Computed values

When an O atom (neighbours Ga at 1.90 Å (which has 4 O), Ga at 1.93 Å (4 O), Ga at 1.98 Å (4 O); 3.88 Å from the defect) at an O vacancy (charge +2; the missing O was bonded to 3 Ga; nearest metals Ga at 2.0 Å, Ga at 2.1 Å, Ga at 2.5 Å, In at 3.0 Å and Ga at 3.3 Å) in amorphous In-Ga oxide (In:Ga = 1:5) (1 eV broadening, energy scale calibrated to ZnO's measured peak) is calculated with LAK with a full core hole on r²SCAN geometries (remark: not checked against measurements; a learned potential made the glass), the O K-edge absorption cross section at the 1st of 2 peaks is 1.48 Mb and the O K-edge XAS intensity at the top of peak 2 of 2 (as a cross section) is 0.93 Mb.
When O interstitial close to the Si(110)/SiO2 interface (1.7 Å into the Si from interface 1, bonded to 2 Si at charge 0, bonded to 2 Si at charge -2) is calculated with TASK (remark: one site in one model; shallow levels aren't counted; the defect moves or rebonds away from this site), the stable charge q for EV ≤ EF ≤ EC of Si is 0.00 e.
When interstitial K in amorphous Ti35Al15N50 (seeded in the largest open-volume sites and relaxed, site-averaged) is calculated with PBEsol on r²SCAN geometries (remark: not checked against measurements; a learned potential made the glass), the solution energy referenced to bulk K is 1.90 eV.
We ran HSE06 ΔSCF on r²SCAN geometries on an O atom (neighbours Zn at 1.96 Å (which has 4 O), In at 2.12 Å (6 O), In at 2.22 Å (6 O), In at 2.32 Å (5 O); 2.15 Å from the defect) at an O vacancy (charge 0; the missing O was bonded to 3 In and 1 Zn; nearest metals In at 1.8 Å, Zn at 2.1 Å, In at 2.3 Å, In at 2.3 Å and Ga at 3.3 Å) in amorphous In-Ga-Zn oxide (In:Ga:Zn = 2:1:1) (remark: not checked against measurements; a learned potential made the glass) and found that its O 1s BE shift vs. mean O BE of the defect-free film is -0.46 eV.
When the decomposition of adsorbed MoF5 to adsorbed MoF4 and adsorbed F on silicon-terminated Mo3Si(110) with 17.7 preadsorbed silicon atoms per square nanometer (surface cell area 1.35 nm²) is calculated with rev-vdW-DF2 (remark: this method missed its lab check on clean surfaces' barriers; the surface itself rearranges; the barrier may be too high, as the path starts above the reactants' lowest state; the search may have missed a lower arrangement of the layer; the barrier may be too low, as DFT didn't follow the whole path), the Ea from the adsorbed reactant is 0.38 eV and the activation barrier for the back reaction starting from separately adsorbed products is 0.92 eV.
We ran HISS on O on N's site next to interstitial O in β-Si3N4 in P63/m (on the N site with 3 Si neighbours at a mean 1.74 Å, net spin 1 μB at charge -2 and 0 μB at charge -3) (remark: one charge is never the lowest (negative U); this method missed its lab check) and found that its ε(−2/−3) − Ev is 5.27 eV and its Ec − ε(−2/−3) is 1.35 eV.
When wurtzite GaN co-doped with Ca (16.7% of cation sites) and Nb (8.33% of cation sites) (no applied stress, one SQS realization with cell contents Ga36Ca8Nb4N48) is calculated with HSE06 on r²SCAN+rVV10 geometries (remark: this method missed its lab check), the theoretical bandgap energy (counting any defect levels) is 2.47 eV.
We ran r²SCAN + T-matrix on a substitutional vanadium atom in C in Fd-3m (q = -1, 2 unpaired spins) (remark: not checked against measurements; leaves out scattering by the defect's spin or reorientation) and found that its lowest-lying phonon scattering resonance frequency, phase-shift derived, sharp or broad is 7.1 THz.